{"compound": "Si(111) covered by 1 ML H (one per top Si atom)", "system": "etch step (*Si)GeI3 + I2(g) → *SiI + GeI4(g) (I2 breaking the last Ge-Si back bond), surface unit cell of 1.15 nm²", "method": "rev-vdW-DF2//r²SCAN+rVV10", "remark": "not checked against measurements; crowded by its periodic images", "adsorption energy before reaction (negative if bound) [eV]": -0.58}
{"compound": "hydroxylated (101) face of α-cristobalite (SiO₂) bearing 4.9 Q³ silanols per nm²", "system": "etch step (*O)SiF3 + HF(g) → *OH + SiF4(g) (HF breaking the last Si-O back bond), 1.63 nm² supercell", "method": "r²SCAN+rVV10", "remark": "not checked against measurements", "adsorption energy before reaction (negative if bound) [eV]": -0.64, "reaction energy (from the separated reactants to the separated products) [eV]": -0.03, "reaction energy (from the separated reactants to the adsorbed products, before desorption) [eV]": -0.38, "desorption energy of the gaseous product [eV]": 0.35}
{"compound": "chlorine-covered silicon (001)-2×1 surface with a single subsurface germanium atom immediately under the reacting site", "system": "reaction GeH4(g) + Cl* → H* + GeH3Cl(g) (exchange with a surface group; the two bonds swap partners) at a surface Si atom, surface cell area 2.36 nm²", "method": "ωB97M-V//r²SCAN+rVV10 with a CCSD(T) cluster correction", "remark": "not checked against measurements", "adsorption energy before reaction (negative if bound) [eV]": -0.14, "reaction energy (from the separated reactants to the separated products) [eV]": 0.25, "reaction energy (from the separated reactants to the adsorbed products, before desorption) [eV]": 0.12, "desorption energy of the gaseous product [eV]": 0.13}